Formula, Space group, Case, Theory, Remark, Result
InTlTe (indium thallium telluride), "Pnma, orthorhombic", keeping the AgTlTe lattice, PBEsol, -, average nearest-neighbor distance 2.828 angstrom; average nearest-neighbor distance at the 4-coordinate In site 2.879 angstrom
HfMoSi (hafnium molybdenum silicide), "F-43m, cubic", keeping the HfCoSi lattice, PBE, -, average nearest-neighbor distance 2.504 angstrom; average nearest-neighbor distance at the 8-coordinate Mo site 2.504 angstrom
intermetallic Mg2PtZn, "P4/mmm, tetragonal", keeping the Li2PtZn lattice, PBEsol, -, average nearest-neighbor distance 2.589 angstrom; average nearest-neighbor distance at the 10-coordinate Mg site 2.611 angstrom
MgZnTe2 (magnesium zinc telluride), "P3m1, trigonal", "(0001) biaxial strain, ε∥ = +2%, ε⊥ = 0", PBE, -, average nearest-neighbor distance 2.747 angstrom; min. Zn–1NN distance 2.704 angstrom; maximum distance from Zn to its first-shell neighbors 2.767 angstrom
intermetallic YBi2, "Cmce, orthorhombic", keeping the LaBi2 lattice, PBE, -, average nearest-neighbor distance 3.223 angstrom; average nearest-neighbor distance at the 9-coordinate Y site 3.465 angstrom
YScGaN3 (yttrium scandium gallium nitride), "I4mm, tetragonal", keeping the YScAlN3 lattice, PBEsol, -, average nearest-neighbor distance 2.112 angstrom; average nearest-neighbor distance at the 6-coordinate Ga site 2.260 angstrom
Y3AlO6 (yttrium aluminum oxide), "Cm, monoclinic", "(001) biaxial strain, ε∥ = +2.4%, ε⊥ = 0", PBEsol, -, average nearest-neighbor distance 2.031 angstrom; min. Y–1NN distance 2.112 angstrom; maximum distance from Y to its first-shell neighbors 2.785 angstrom
titanium carbide, "Fm-3m, cubic", keeping the HfC lattice, PBEsol, -, average nearest-neighbor distance 2.302 angstrom; average nearest-neighbor distance at the 6-coordinate Ti site 2.302 angstrom
Ge3SSe5, -, "two-dimensional crystal, keeping the Pt3SSe5 lattice", LDA, -, average nearest-neighbor distance 2.522 angstrom; vertical distance between the top and bottom atoms 2.957 angstrom; average nearest-neighbor distance at the 6-coordinate Ge site 2.551 angstrom
Li2MnCl4 (lithium manganese chloride), "Fmmm, orthorhombic", "(001) biaxial strain, ε∥ = +3%, ε⊥ = 0", PBE, -, average nearest-neighbor distance 2.539 angstrom; min. Li–1NN distance 2.619 angstrom; maximum distance from Li to its first-shell neighbors 2.653 angstrom
SnFeH2 (tin iron hydride), "Cmmm, orthorhombic", -, PBEsol, doubtful, average nearest-neighbor distance 1.898 angstrom; b 7.276 angstrom; cell length c 3.515 angstrom
intermetallic TaNbCo6, "P-6m2, hexagonal", "uniaxial [11-20] strain of +1.5%, laterally clamped", PBE, -, average nearest-neighbor distance 2.491 angstrom; min. Ta–1NN distance 2.592 angstrom; maximum distance from Ta to its first-shell neighbors 2.621 angstrom
HfZrC2 (hafnium zirconium carbide), "P4/mmm, tetragonal", keeping the HfTiC2 lattice, r2SCAN, -, average nearest-neighbor distance 2.246 angstrom; average nearest-neighbor distance at the 6-coordinate Zr site 2.251 angstrom
WMoSe4 (tungsten molybdenum selenide), -, "two-dimensional crystal, isotropic in-plane strain of +1%", PBE, -, average nearest-neighbor distance 2.549 angstrom; vertical distance between the top and bottom atoms 3.325 angstrom; min. Se–1NN distance 2.547 angstrom; maximum distance from Se to its first-shell neighbors 2.555 angstrom
LiAlPBr, "P63mc, hexagonal", keeping the LiAlPCl lattice, PBEsol, -, average nearest-neighbor distance 2.348 angstrom; average nearest-neighbor distance at the 4-coordinate Br site 2.730 angstrom
ZrSeTe, -, "two-dimensional crystal, in-plane uniaxial ε = +2%, ⊥ shortest lattice translation", PBEsol, -, average nearest-neighbor distance 2.736 angstrom; vertical distance between the top and bottom atoms 3.353 angstrom; min. Te–1NN distance 2.896 angstrom; maximum distance from Te to its first-shell neighbors 2.915 angstrom; transverse in-plane strain ε_trans -0.424 %
SrPbZr2O6 (strontium lead zirconium oxide), "Amm2, orthorhombic", keeping the CaPbZr2O6 lattice, PBEsol, -, average nearest-neighbor distance 2.126 angstrom; average nearest-neighbor distance at the 8-coordinate Sr site 2.693 angstrom
RbBC7, Amm2, on the lattice of CsBC7, PBEsol, -, average nearest-neighbor distance 1.644 angstrom; average nearest-neighbor distance at the 12-coordinate Rb site 3.316 angstrom
VPtS4 (vanadium platinum sulfide), "P2/m, monoclinic", keeping the TaPtS4 lattice, PBE+D3(BJ), -, average nearest-neighbor distance 2.391 angstrom; average nearest-neighbor distance at the 6-coordinate V site 2.398 angstrom
TaVO5 (tantalum vanadium oxide), "P21/m, monoclinic", sheared by +2.25% between the [100] and [010] axes, PBEsol, -, average nearest-neighbor distance 1.797 angstrom; min. Ta–1NN distance 1.886 angstrom; maximum distance from Ta to its first-shell neighbors 2.224 angstrom
arsenic trisulfide, -, "two-dimensional crystal, ΔL/L0 = +2% along the in-plane direction orthogonal to a shortest lattice vector, other dimensions clamped", PBEsol, -, average nearest-neighbor distance 2.270 angstrom; vertical distance between the top and bottom atoms 2.530 angstrom; min. S–1NN distance 2.267 angstrom; maximum distance from S to its first-shell neighbors 2.290 angstrom
CoNb3S6 (cobalt niobium sulfide), "P6322, hexagonal", "(0001) biaxial strain, ε∥ = +3%, ε⊥ = 0", PBEsol, -, average nearest-neighbor distance 2.368 angstrom; min. S–1NN distance 2.319 angstrom; maximum distance from S to its first-shell neighbors 2.494 angstrom
LaZn5, P6/mmm, on the lattice of ErZn5, PBE, -, average nearest-neighbor distance 2.698 angstrom; average nearest-neighbor distance at the 18-coordinate La site 3.302 angstrom
α-Ga2O3, R-3c, "+1% biaxial strain in the (0001) plane, other dimensions held", PBE, -, average nearest-neighbor distance 1.969 angstrom; min. O–1NN distance 1.969 angstrom; maximum distance from O to its first-shell neighbors 2.122 angstrom
hafnium diselenide, -, two-dimensional crystal, LDA, -, average nearest-neighbor distance 2.635 angstrom; vertical distance between the top and bottom atoms 3.123 angstrom; unit cell dimension a 3.677 angstrom; average nearest-neighbor distance at the 3-coordinate Se site 2.635 angstrom
Ba2ZrSnO6 (barium zirconium tin oxide), "P4/mmm, tetragonal", "(110) biaxial strain, ε∥ = +2.4%, ε⊥ = 0", PBEsol, -, average nearest-neighbor distance 2.270 angstrom; min. Zr–1NN distance 2.080 angstrom; maximum distance from Zr to its first-shell neighbors 2.136 angstrom
KScRu2O6 (potassium scandium ruthenium oxide), "Amm2, orthorhombic", keeping the KScHf2O6 lattice, PBE, -, average nearest-neighbor distance 2.069 angstrom; average nearest-neighbor distance at the 6-coordinate Ru site 2.089 angstrom
MoS2, -, sheet, PBEsol, -, average nearest-neighbor distance 2.391 angstrom; vertical distance between the top and bottom atoms 3.118 angstrom; unit cell dimension a 3.140 angstrom; average nearest-neighbor distance at the 3-coordinate S site 2.391 angstrom
W2Ni3Si Laves phase, -, "uniaxial [0001] strain of -1.5%, laterally clamped", PBE, -, average nearest-neighbor distance 2.447 angstrom; min. Si–1NN distance 2.323 angstrom; maximum distance from Si to its first-shell neighbors 2.323 angstrom
WHfS3Se, -, "two-dimensional crystal, keeping the WMoS3Se lattice", PBE, -, average nearest-neighbor distance 2.450 angstrom; vertical distance between the top and bottom atoms 3.426 angstrom; average nearest-neighbor distance at the 6-coordinate Hf site 2.516 angstrom
NbVCN, "Pmm2, orthorhombic", keeping the TaNbCN lattice, PBE, -, average nearest-neighbor distance 2.246 angstrom; average nearest-neighbor distance at the 6-coordinate V site 2.239 angstrom
GeBi4Te7, P-3m1, "-2.25% uniaxial strain along [1-100], other dimensions held", rVV10, -, average nearest-neighbor distance 3.090 angstrom; min. Te–1NN distance 3.031 angstrom; maximum distance from Te to its first-shell neighbors 3.314 angstrom